First-principles data

[DFT (PBEsol)] 2H-moly disulfide, C(S)–F(S), 2H polytype, at the measured lattice, charge 0, C3v symmetry, local vibrational mode: the highest of 2: harmonic vibrational frequency = 641 cm⁻¹
[ωB97X-D3(BJ)] GeCl2(CH3)2 + Al(CH3)3 → GeCl(CH3)3 + Al(CH3)2Cl ligand-exchange transition state in the gas phase, singlet reaction channel: breaking Ge–Cl bond length = 2.39 angstrom, Mayer bond order for the Ge-Cl bond being cleaved = 0.57, breaking Al–C bond length = 2.03 angstrom, Mayer bond order for the Al-C bond being cleaved = 0.78, r_Ge–C (forming bond) = 2.65 angstrom, forming-bond Ge-C Mayer BO = 0.31
[HSE06 hybrid DFT] V_N + H near the Al2O3/Al0.25Ga0.75N(0001) interface, Ga-face Al0.25Ga0.75N(0001)/Al2O3, interface no. 1, 1.5 Å on the Al0.25Ga0.75N side (remark: one site in one model; this method missed its lab check): Fermi-contact term A_iso for Ga-69, atom of highest spin density, q = +1 = 876.5 MHz
[PBEsol on r²SCAN geometries] ZrN (Fm-3m), dissolved Os, rich limits set by the pure elements or spontaneous vacancies, ignoring other compounds (remark: not checked against measurements): Q_int (equilibrium, Zr-rich, from the most stable site) = 5.68 eV, Q_int (equilibrium, N-rich, from the most stable site) = 7.99 eV
[HSE06 on r²SCAN geometries] an extra Co atom in hydrogenated amorphous silicon carbonitride (SiCN:H) with 21% H, charge +1, mean over cells (remark: not checked against measurements; the glass is a bond-switching model; the guest binds to a flaw of the glass in some cells; the glass settles at the lowest site, which raises the barrier; an electronic state is unsure; a lower path may be missing): energy barrier to migrate 10 Å from the most stable site = 2.64 eV
[ωB97M-V with measured sublimation enthalpies] reaction Ni(dmap)2(g) + 2 Al(CH3)3(g) + H2(g) → Ni(s) + 2 Al(dmap)(CH3)2(g) + 2 CH4(g), dmap: 1-dimethylamino-2-propoxide (remark: this method missed its lab check): heat of reaction at 298 K (ΔH) = -5.62 eV
[r²SCAN on HSE06 geometries] rutile germanium(IV) oxide (P42/mnm, No. 136), N(O)–N(O), charge 0, spin 1, about C2h symmetry, nucleus: Ge with 5 O at 1.86 to 1.92 Å and 1 N at 1.91 Å, 1.91 Å from the atom with the most spin, mean of 4 alike (remark: the isotropic part lacks core polarization): a_iso(⁷³Ge) = 9.44 MHz, ⁷³Ge dipolar hyperfine constant T (A∥ = a_iso + 2T) = 0.27 MHz
[optB88-vdW//rev-vdW-DF2] surface reaction CH4* → CH3* + H* over Si-terminated NiSi2(111) with a preadsorbed CH3 density of 5.2 per nm², slab area 1.15 × 10⁻¹⁴ cm² per cell (remark: the same calculation in rev-vdW-DF2 missed its lab check on clean surfaces' barriers): transition-state energy relative to the adsorbed reactant = 1.83 eV, transition-state energy relative to the separately adsorbed products = 1.90 eV, TS energy vs. gas-phase reactant = 1.62 eV, change in transition-state energy from the clean surface, with both energies relative to the gas = 0.06 eV
[RPBE//r²SCAN+rVV10] F/NH-terminated β-Si3N4(0001) (6.0 F/nm², 6.0 NH/nm²), etch step (*N)SiF3 + HCl(g) → *NH + SiClF3(g) (HCl breaking the last Si-N back bond; once the site has reacted with 2 HF), simulation box with 1.50 nm² in-plane area (remark: r2SCAN+rVV10 missed its lab check on barriers): Ea (from the adsorbed state) = 1.38 eV, saddle-point energy relative to the separated-reactant asymptote = 1.41 eV, reverse barrier height measured from the adsorbed product state = 2.10 eV
[HSE06+rVV10 on r²SCAN+rVV10 geometries] one V atom on free-standing monolayer 1H-MoSe2 with O in place of one Se of the upper face (remark: the same calculation in r2SCAN+rVV10 missed its lab check; a lower state that displaces an atom of the sheet isn't counted): E_sheet + E_free atom − E_sheet+atom at the most stable site = 2.43 eV, energy at the most stable site relative to an adatom on the pristine sheet = -0.83 eV
[r²SCAN with half a core hole] amorphous In-Ga-Zn oxide (In:Ga:Zn = 4:1:1), O atom (of those within 4 Å) whose 1s level changes most at an O vacancy (charge 0) (remark: such values missed their lab check; a learned potential made the glass; some sites may ionize in a larger cell; some sites aren't minima in HSE06; some sites include a lasting rearrangement of the glass): O K-edge XAS onset shift vs. the same atom without the defect (mean of 25 sites) = -0.43 eV, O K-edge XANES onset shift vs. the same atom without the defect (min of 25 sites) = -1.22 eV, change in onset energy of an atom's O K-edge absorption on introducing the defect, highest of 25 sites = 0.43 eV, O K-edge NEXAFS onset shift scatter (1σ, N = 25 sites) = 0.38 eV, mean shift of the O K-edge absorption onset for the 4 sites coordinated by 2 In and 1 Ga, relative to the same atom in the defect-free structure = -0.33 eV, mean shift of the O K-edge absorption onset for the 3 sites coordinated by 2 In and 1 Zn, relative to the same atom in the defect-free structure = -0.63 eV
[harmonic transition-state theory on optB88-vdW//rev-vdW-DF2] SiH3Cl* dissociation to SiH3* and Cl* on the Co/Si-terminated CoSi(100) surface at a preadsorbed CH2CHCH2 coverage of 3.4 nm⁻², slab area 1.17 × 10⁻¹⁴ cm² per cell (remark: the same calculation in rev-vdW-DF2 missed its lab check on clean surfaces' barriers; the layer rearranges into a higher form than its reference, and a lower one may exist; it may split as it lands): log10(kf/s⁻¹) at 200 °C = 5.1, log10(kf/s⁻¹) at 300 °C = 6.4, log10(kf/s⁻¹) at 400 °C = 7.3
[r2SCAN meta-GGA] amorphous indium gallium zinc oxide with an atomic ratio of In:Ga:Zn = 1:3:6, O atom (bonded to 3 Zn; 3.06 Å from the defect) at an O vacancy (charge +2; the missing O was bonded to 1 In and 3 Zn; nearest metals Zn at 2.0 Å, Zn at 2.0 Å, In at 2.4 Å, Zn at 2.5 Å and Zn at 2.9 Å) (remark: such values missed their lab check; a learned potential made the glass): electric quadrupole coupling constant C_Q of the O-17 nucleus = 3.57 MHz, electric field gradient asymmetry parameter = 0.39
[r²SCAN+rVV10 on rescaled rev-vdW-DF2 geometries] a layer of atomic H on the ferromagnetic Co(0001) surface, 10.5 H atoms/nm² (remark: the same calculation in rev-vdW-DF2 missed its lab check on pure metals): mean adsorption energy of H per atom, gas-phase ½ H2 reference, negative if exothermic = -0.55 eV
[PBEsol ΔSCF on r²SCAN+rVV10 geometries] hydroxylated m-HfO2(001) at a bridging OH coverage of 7.6 nm⁻², surface Hf atom (bonded to 6 O, and to F of the adsorbate; 1.0 Å below the adsorbate-free surface's top heavy atom) beside reacted HF (split into F (on Hf) and H (on O)), adsorbate coverage of 0.95 per nm² (remark: its lab check passed, but had no case like this; its calibration, in a metal, may not carry over; other products may be lower; less sure for a transition metal in a compound): Hf 4f7/2 BE (vs. E_vac of the adsorbate-free surface, one-point calibration to experiment) = 21.41 eV
[HSE06 hybrid DFT] an As vacancy near the interface of Al2O3 on Ga-terminated GaAs(001), 1.7 Å into the GaAs from interface 1, the upper cation-terminated (001) face of GaAs against Al2O3, at a site bonded to 4 Ga (remark: one site in one model; the defect moves or rebonds away from this site; includes a wider rearrangement of the stack; a lower state of another sort isn't counted; not converged with the cell's size; this method missed its lab check; includes rebonding): ΔQ (+1/-1) = 42.8 amu^½ Å